Within GGA-PBEsol, the band of the N-H stretch of hydrogen-bonded NH bonded to two Si (2 modes per cell) at the reacting site after the step N-H* + SiMe2(NMe2)2 → N-SiMe(NMe2)2* + CH4 on (0001) surface of β-Si₃N₄ bearing 6.0 NH₂ and 6.0 NH per square nanometer (cell area 1.5 nm²) (remark: such values missed their lab check in r2SCAN+rVV10; the product may have lower forms) is found to have an ω_harm (intensity-weighted mean) of 3111 cm⁻¹. Within rev-vdW-DF2, the band of the Si-O stretch of OH bonded to Si (mixed with the motion of the slab's own bonds; bend of OH bonded to Si; the lower in wavenumber of 2 such; 3 modes per cell) at the reacting site after the step O-H* + HfCl4 → O-HfCl3* + HCl on amorphous SiO2 with 4.1 OH per nm² (1.5 nm² cell) (remark: such values missed their lab check in r2SCAN+rVV10; one small patch, and a learned potential made the glass; the product may have lower forms) is found to have an ω_harm (intensity-weighted mean) of 949 cm⁻¹. The band of the Si-H stretch of SiH2 bonded to two Si (2 modes per cell) at the reacting site after the step Si2H6(g) → Si2H5* + H* (at the two atoms of one dimer (bare Si and bare Si)) on adsorbate-free Si(001)-(2x1) (cell area 2.4 nm²) was studied in rev-vdW-DF2 (remark: the product may have lower forms), where its ω_harm (intensity-weighted mean) equals 2110 cm⁻¹. The C_{O} defect in monoclinic hafnium oxide (charge +4, at a 3-fold site of O, C1 symmetry, local vibrational mode: the highest of 3, mainly a stretch of O-C) was studied in PBEsol at r2SCAN's lattice (remark: its lab check passed, but had no case like this), where its mode frequency (harmonic) equals 1291 cm⁻¹. Within r²SCAN, Si on Al's site next to interstitial H in alpha-Al2O3 [R-3c] (charge 0, C1 symmetry, local vibrational mode: the highest of 3, mainly a stretch of Si-H) (remark: the structure may be metastable in r2SCAN) is found to have a mode frequency (harmonic) of 2769 cm⁻¹, a harmonic frequency with the defect's H replaced by D of 1990 cm⁻¹ and a harmonic frequency with the defect's ²⁸Si replaced by ³⁰Si of 2766 cm⁻¹. Within PBEsol at r2SCAN's lattice, the Ti_{Si}-Cᵢ associate in 4H-silicon carbide (4H polytype, charge +2, Cs symmetry, local vibrational mode: the 2nd highest of 2, mainly a stretch of Si-C, in a phonon gap) (remark: its lab check passed, but had no case like this) is found to have a mode frequency (harmonic) of 649 cm⁻¹. The Si_{Hf} defect in HZO [Pc, #7] (polar orthorhombic phase, Hf and Zr in alternate (001) planes, charge 0, C1 symmetry, local vibrational mode: the highest of 3) was studied in RPBE at r2SCAN's lattice (remark: its lab check passed, but had no case like this; the structure may be metastable in r2SCAN), where its mode frequency (harmonic) equals 968 cm⁻¹. Within r2SCAN+rVV10, the band of the bend of SiH bonded to Ge (one mode per cell) at the reacting site after the step SiH3* → SiH* + H2(g) (at two bonded surface atoms (Ge-SiH3 and Ge-H)) on Ge(110) with adsorbed H covering the rest of the surface (cell area 1.4 nm²) (remark: the product may have lower forms) is found to have a harmonic normal-mode frequency of 540 cm⁻¹ and a harmonic frequency of the deuterated isotopologue (D replacing H) of 393 cm⁻¹. gaseous Si(NH2)⁻ (triplet, anion of: amidosilicon) was studied in ωB97X-D3(BJ) (remark: a ground state's spin is unsure; the ion is at best metastable), where its harmonic wavenumber of normal mode 1 of 6 in order of increasing frequency equals 467 cm⁻¹, its harmonic wavenumber of normal mode 2 of 6 in order of increasing frequency equals 662 cm⁻¹, its harmonic wavenumber of normal mode 3 of 6 in order of increasing frequency equals 748 cm⁻¹, its harmonic wavenumber of normal mode 4 of 6 in order of increasing frequency equals 1563 cm⁻¹, its harmonic wavenumber of normal mode 5 of 6 in order of increasing frequency equals 3525 cm⁻¹ and its harmonic wavenumber of normal mode 6 of 6 in order of increasing frequency equals 3610 cm⁻¹. Within r2SCAN+rVV10, a gain peak (mostly the antisymmetric C-H stretch of CH3 bonded to Si; the lower in wavenumber of 2 such) in the infrared difference spectrum (after less before, reacting groups only, field normal to the surface, 20 cm-1 line width) of the step N-H* + SiMe3(NMe2) → N-SiMe3* + HNMe2 on AlN(10-10) passivated with one NH₂ group on every outermost Al and one H atom on every outermost N (cell area 0.9 nm²) (remark: the product may have lower forms) is found to have a harmonic normal-mode frequency of 3082 cm⁻¹. The N_{O}-Na_{Mg} associate in rock-salt magnesium oxide (charge +3, C1 symmetry, local vibrational mode: the highest of 3) was studied in RPBE at r2SCAN's lattice (remark: its lab check passed, but had no case like this), where its mode frequency (harmonic) equals 937 cm⁻¹. The band of the rock of CH3 bonded to three Ru (mixed with the antisymmetric C-H stretch of CH3 bonded to three Ru; the higher in wavenumber of 2 such; one mode per cell) at the reacting site before the step Me* + H* → CH4 (earlier: CH4 dissociates at a bond to H) on Ru(0001) (clean) (cell area 1.0 nm²) was studied in GGA-PBEsol (remark: such values missed their lab check in r2SCAN+rVV10), where its harmonic normal-mode frequency equals 545 cm⁻¹. The B_{Ga}-Hᵢ associate in cubic gallium arsenide (charge 0, C3v symmetry, local vibrational mode: the 2nd highest of 4, a bend or wag of H across its bond to B, 2-fold degenerate) was studied in PBEsol at r2SCAN's lattice, where its vibrational wavenumber in the harmonic approximation using a cell with 64 sites and a single k point equals 733 cm⁻¹.